Simulation summary

A Ga atom (with a share of the trapped electrons; neighbours O at 1.87, 1.90 and 1.91 Å; nearest metal Ga at 2.49 Å; 4.19 Å from the defect) at interstitial H (charge -1; as a hydroxyl; nearest metals Zn at 2.3 Å, Ga at 2.4 Å, Ga at 2.4 Å, In at 2.8 Å and In at 3.2 Å) in a-InGaZnO (In:Ga:Zn = 1:3:2) was studied in r2SCAN (remark: a learned potential made the glass; metals trap two of the electrons, and in HSE06 such forms are almost never as stable as charge +1; includes a lasting rearrangement of the glass), where its change in atomic-sphere s occupancy Δn$_{s}$ (same atom, with the defect minus without) equals 0.09.
Within r2SCAN, a Ga atom (with a share of the trapped electrons; neighbours O at 1.86, 1.86 and 1.88 Å; nearest metal Zn at 2.45 Å; 1.96 Å from the defect) at an O vacancy (charge 0; the missing O was bonded to 1 In, 1 Ga and 1 Zn; nearest metals Zn at 1.3 Å, Ga at 2.0 Å, In at 2.4 Å, Ga at 3.2 Å and Ga at 3.5 Å) in a-InGaZnO$_{4}$ obtained at a quenching rate of 270 K ps⁻¹ (remark: a learned potential made the glass) is found to have a change in atomic-sphere s occupancy Δn$_{s}$ (same atom, with the defect minus without) of 0.07.
An In atom (with a share of the trapped electrons; neighbours O at 2.22, 2.26, 2.30, 2.34 and 2.35 Å; nearest metal Zn at 2.60 Å; 2.82 Å from the defect) at interstitial H (charge -1; as a hydroxyl; nearest metals Zn at 2.5 Å, In at 2.8 Å, In at 2.8 Å, Ga at 3.0 Å and Ga at 3.1 Å) in a-InGaZnO (In:Ga:Zn = 4:1:1) was studied in r2SCAN (remark: a learned potential made the glass; it may ionize in a larger cell; metals trap two of the electrons, and in HSE06 such forms are almost never as stable as charge +1), where its change in atomic-sphere s occupancy Δn$_{s}$ (same atom, with the defect minus without) equals 0.09.
An In atom (with a share of the trapped electrons; neighbours O at 2.10, 2.27 and 2.53 Å; nearest metal Zn at 2.60 Å; 3.08 Å from the defect) at interstitial H (charge -1; as a hydroxyl; nearest metals In at 2.6 Å, In at 2.6 Å, Ga at 2.6 Å, In at 3.0 Å and In at 3.1 Å) in a-InGaZnO (In:Ga:Zn = 2:1:1) was studied in r2SCAN (remark: a learned potential made the glass; it may ionize in a larger cell; metals trap two of the electrons, and in HSE06 such forms are almost never as stable as charge +1; includes a lasting rearrangement of the glass), where its change in atomic-sphere s occupancy Δn$_{s}$ (same atom, with the defect minus without) equals 0.29.
A Zn atom (with a share of the trapped electrons; neighbours O at 1.96, 2.01 and 2.10 Å; nearest metal In at 2.75 Å; 1.94 Å from the defect) at an O vacancy holding one H (charge -1; as H on metal; the missing O was bonded to 2 In and 2 Zn; nearest metals In at 1.7 Å, Zn at 1.9 Å, Zn at 2.0 Å, Zn at 2.6 Å and Zn at 3.3 Å) in a-InGaZnO (In:Ga:Zn = 1:1:2) was studied in r2SCAN (remark: a learned potential made the glass; it may ionize in a larger cell; metals trap two of the electrons, and in HSE06 such forms are almost never as stable as charge +1; includes a lasting rearrangement of the glass), where its change in atomic-sphere s occupancy Δn$_{s}$ (same atom, with the defect minus without) equals 0.06.
Within r2SCAN, an In atom (with a share of the trapped electrons; neighbours O at 2.05, 2.19, 2.28 and 2.57 Å; nearest metal Ga at 2.56 Å; 3.24 Å from the defect) at interstitial H (charge -1; as a hydroxyl; nearest metals In at 2.7 Å, In at 2.7 Å, In at 2.7 Å, Ga at 2.8 Å and In at 3.2 Å) in a-InGaO (In:Ga = 3:1) (remark: a learned potential made the glass; metals trap two of the electrons, and in HSE06 such forms are almost never as stable as charge +1; includes a lasting rearrangement of the glass) is found to have a change in atomic-sphere s occupancy Δn$_{s}$ (same atom, with the defect minus without) of 0.15.
Within r2SCAN, a Ga atom (with a share of the trapped electrons; neighbours O at 1.85, 1.90 and 1.94 Å; nearest metal Ga at 2.54 Å; 1.61 Å from the defect) at an O vacancy (charge 0; the missing O was bonded to 1 In and 2 Ga; nearest metals Ga at 1.6 Å, Ga at 1.6 Å, In at 2.7 Å, Ga at 3.2 Å and Zn at 3.3 Å) in a-InGaZnO (In:Ga:Zn = 2:1:2) (remark: a learned potential made the glass) is found to have a change in atomic-sphere s occupancy Δn$_{s}$ (same atom, with the defect minus without) of 0.07.
Within r2SCAN, an In atom (with a share of the trapped electrons; neighbours O at 2.05, 2.07 and 2.29 Å; nearest metal In at 2.87 Å; 1.62 Å from the defect) at an O vacancy (charge 0; the missing O was bonded to 4 In; nearest metals In at 1.6 Å, In at 1.8 Å, In at 2.2 Å, In at 2.5 Å and In at 3.6 Å) in a-In$_{2}$O$_{3}$ (remark: a learned potential made the glass) is found to have a change in atomic-sphere s occupancy Δn$_{s}$ (same atom, with the defect minus without) of 0.15.